First-principles data

When C on N's site next to C on N's site in BN (F-43m) (charge -1, spin 1/2, about C2v symmetry, nucleus: B with 1 C at 1.56 Å and 3 N at 1.57 to 1.58 Å, 1.56 Å from the atom with the most spin, mean of 4 alike) is calculated with PBEsol on HSE06 geometries, the isotropic ¹¹B hyperfine coupling a is -7.25 MHz, the axial ¹¹B hyperfine coupling b (A∥ = a + 2b) is 0.98 MHz, the quadrupole coupling eQVzz/h of ¹¹B is -1.64 MHz and the net spin on the atom (in its Voronoi cell) is 0.000 electrons.